DFT results

| crystal | symmetry | system | theory | volume [Å³/atom] |
|---|---|---|---|---|
| Pd3InSn2 | P6/mmm | P6/mmm order with 60% unlike pairs | GGA-PBEsol | 20.0 |